Calculated properties

With r²SCAN, we obtain for Co3Pt5 [P4/mmm] (remark: metallic, and in good metals electrons carry most of the heat) a carrier thermal conductivity LσT at 300 K calculated with PBEsol of 160 W/m·K, a B/G of 2.43, a longitudinal wave speed cL of 4.63 km/s, a transverse sound velocity of 2.39 km/s, an average speed of sound of 2.67 km/s, a characteristic Debye temperature Θ of 331 K and a glass limit of κ_lat of 0.91 W/m·K.

Calculations on AlGa₂Zr [I-4m2] with r²SCAN (remark: metallic, and in good metals electrons carry most of the heat) yield a κe (Wiedemann–Franz, 300 K) of 57 W/m·K, a B/G of 1.30, a longitudinal wave speed cL of 6.01 km/s, a transverse sound velocity of 3.70 km/s, an average speed of sound of 4.08 km/s, a characteristic Debye temperature Θ of 470 K and a glass limit of κ_lat of 1.1 W/m·K.

With r²SCAN, we obtain for nickel carbide [R-3c] (remark: metallic, and in good metals electrons carry most of the heat) a κe (Wiedemann–Franz, 300 K) of 26 W/m·K, a B/G of 3.04, a longitudinal wave speed cL of 6.19 km/s, a transverse sound velocity of 2.96 km/s, an average speed of sound of 3.33 km/s, a characteristic Debye temperature Θ of 466 K and a glass limit of κ_lat of 1.5 W/m·K.

Calculations on Sr2RhGa [R3m] with r2SCAN+rVV10 (remark: metallic, and in good metals electrons carry most of the heat) yield an electronic thermal conductivity at 300 K from the Wiedemann–Franz law (r2SCAN) of 34 W/m·K, a B/G of 3.16, a longitudinal wave speed cL of 3.08 km/s, a transverse sound velocity of 1.45 km/s, an average speed of sound of 1.64 km/s, a characteristic Debye temperature Θ of 153 K and a glass limit of κ_lat of 0.33 W/m·K.

With r²SCAN, we obtain for NbTiSi₂As₂ [P4mm] (remark: metallic, and in good metals electrons carry most of the heat) a κe (Wiedemann–Franz, 300 K) of 27 W/m·K, a B/G of 1.44, a longitudinal wave speed cL of 6.87 km/s, a transverse sound velocity of 4.12 km/s, an average speed of sound of 4.56 km/s, a characteristic Debye temperature Θ of 540 K and a glass limit of κ_lat of 1.3 W/m·K.

Calculations on PdNiNbTa [P4mm] with r²SCAN (remark: metallic, and in good metals electrons carry most of the heat) yield a κe (Wiedemann–Franz, 300 K) of 38 W/m·K, a B/G of 3.01, a longitudinal wave speed cL of 5.08 km/s, a transverse sound velocity of 2.44 km/s, an average speed of sound of 2.74 km/s, a characteristic Debye temperature Θ of 328 K and a glass limit of κ_lat of 0.89 W/m·K.

Calculations on CuTiGeSi [P4/nmm] with r²SCAN (remark: metallic, and in good metals electrons carry most of the heat) yield a κe (Wiedemann–Franz, 300 K) of 29 W/m·K, a B/G of 1.53, a longitudinal wave speed cL of 6.33 km/s, a transverse sound velocity of 3.74 km/s, an average speed of sound of 4.14 km/s, a characteristic Debye temperature Θ of 508 K and a glass limit of κ_lat of 1.3 W/m·K.

With r²SCAN, we obtain for NiSbSe [Pmn2₁] (remark: metallic, and in good metals electrons carry most of the heat) a κe (Wiedemann–Franz, 300 K) of 30 W/m·K, a B/G of 2.07, a longitudinal wave speed cL of 4.53 km/s, a transverse sound velocity of 2.46 km/s, an average speed of sound of 2.74 km/s, a characteristic Debye temperature Θ of 303 K and a glass limit of κ_lat of 0.72 W/m·K.

Calculations on AlAuPd₂ [P4/mmm] with r²SCAN (remark: metallic, and in good metals electrons carry most of the heat) yield a κe (Wiedemann–Franz, 300 K) of 120 W/m·K, a B/G of 3.38, a longitudinal wave speed cL of 4.40 km/s, a transverse sound velocity of 2.02 km/s, an average speed of sound of 2.28 km/s, a characteristic Debye temperature Θ of 275 K and a glass limit of κ_lat of 0.77 W/m·K.

Calculations on WSc₂C₂ [C2/c] with r²SCAN (remark: metallic, and in good metals electrons carry most of the heat) yield a κe (Wiedemann–Franz, 300 K) of 22 W/m·K, a B/G of 1.40, a longitudinal wave speed cL of 6.62 km/s, a transverse sound velocity of 4.00 km/s, an average speed of sound of 4.43 km/s, a characteristic Debye temperature Θ of 547 K and a glass limit of κ_lat of 1.4 W/m·K.

With r²SCAN, we obtain for Al₄Mo₂Sc [I4/mmm] (remark: metallic, and in good metals electrons carry most of the heat) a κe (Wiedemann–Franz, 300 K) of 37 W/m·K, a B/G of 1.54, a longitudinal wave speed cL of 7.41 km/s, a transverse sound velocity of 4.37 km/s, an average speed of sound of 4.85 km/s, a characteristic Debye temperature Θ of 567 K and a glass limit of κ_lat of 1.4 W/m·K.

With r²SCAN, we obtain for Hf2V3Pt [R-3m] (remark: metallic, and in good metals electrons carry most of the heat) a κe (Wiedemann–Franz, 300 K) of 16 W/m·K, a B/G of 2.28, a longitudinal wave speed cL of 4.99 km/s, a transverse sound velocity of 2.62 km/s, an average speed of sound of 2.93 km/s, a characteristic Debye temperature Θ of 345 K and a glass limit of κ_lat of 0.89 W/m·K.

Calculations on Pd₅ScSi [P4/mmm] with r²SCAN (remark: metallic, and in good metals electrons carry most of the heat) yield a κe (Wiedemann–Franz, 300 K) of 110 W/m·K, a B/G of 2.44, a longitudinal wave speed cL of 5.32 km/s, a transverse sound velocity of 2.74 km/s, an average speed of sound of 3.06 km/s, a characteristic Debye temperature Θ of 366 K and a glass limit of κ_lat of 0.97 W/m·K.

With r²SCAN, we obtain for Ti₃C₂N [Immm] (remark: metallic, and in good metals electrons carry most of the heat) a κe (Wiedemann–Franz, 300 K) of 55 W/m·K, a B/G of 1.29, a longitudinal wave speed cL of 10.5 km/s, a transverse sound velocity of 6.49 km/s, an average speed of sound of 7.16 km/s, a characteristic Debye temperature Θ of 993 K and a glass limit of κ_lat of 2.8 W/m·K.

With r²SCAN, we obtain for MgRh2Al [P4/mmm] (remark: metallic, and in good metals electrons carry most of the heat) a κe (Wiedemann–Franz, 300 K) of 240 W/m·K, a B/G of 1.70, a longitudinal wave speed cL of 6.15 km/s, a transverse sound velocity of 3.53 km/s, an average speed of sound of 3.92 km/s, a characteristic Debye temperature Θ of 486 K and a glass limit of κ_lat of 1.3 W/m·K.

Calculations on Sc2Ni2Sn [P4/mbm] with r²SCAN (remark: metallic, and in good metals electrons carry most of the heat) yield a κe (Wiedemann–Franz, 300 K) of 27 W/m·K, a B/G of 2.56, a longitudinal wave speed cL of 5.15 km/s, a transverse sound velocity of 2.61 km/s, an average speed of sound of 2.92 km/s, a characteristic Debye temperature Θ of 340 K and a glass limit of κ_lat of 0.88 W/m·K.